Simulation summary

Task: estimate the the study of a defect (r²SCAN+rVV10, against HSE06's band edges) result for Cr on In's site in InGa4Sb5 in R3m.
Answer: defect formation enthalpy at mid-gap E$_{F}$ under the growth conditions most favourable to the defect 0.99 eV

Task: estimate the r²SCAN+rVV10 result for TlNiS in I4$_{1}$/a, tetragonal (remark: the magnetic order is undecided).
Answer: magnetic moment 0.32 μB per atom

Q: What does r²SCAN, against HSE06's band edges give for a Si dopant on a vanadium site (Si$_\text{V}$) in β-Zn$_{2}$V$_{2}$O$_{7}$ in C2/m, monoclinic?
A: The E$_{C}$ − E$_{D}$ is 2.89 eV, the ionization energy of the deepest defect level, measured from the nearer band edge is 0.73 eV and the E$_{A}$ − E$_{V}$ is 0.73 eV.

Task: estimate the r2SCAN result for the (001) surface of Sc3Te2S2 in C2/m.
Answer: E$_{vac}$ − E$_{F}$ 4.44 eV

Q: What does r2SCAN give for K1 O7 Sb1 Zn4 in P6_3mc, hexagonal?
A: The magnetic moment is 0.00 μB per atom.

Q: What does the study of a defect (r²SCAN, along one configuration coordinate) give for Ru on V's site in zircon-type ScVO4 in I41/amd?
A: The defect emission linewidth (FWHM) at T = 300 K is 0.64 eV and the Huang–Rhys parameter S of the defect center is 13.7.

Q: What does r2SCAN give for NbMo$_{4}$Ni$_{4}$P$_{4}$ in I4/m, tetragonal (remark: −1.57 eV and −1.28 eV on other faces)?
A: The O adsorption energy (r2SCAN) is -1.54 eV.

Q: What does r2SCAN give for Nb2P4O15 in P21?
A: The heat of formation is -2.50 eV/atom.